Computed values

orthorhombic GeH3Cl (Cmc21) (external pressure of 3 GPa) was studied in r2SCAN+D3(BJ), where its computed smallest direct gap equals 5.169 eV.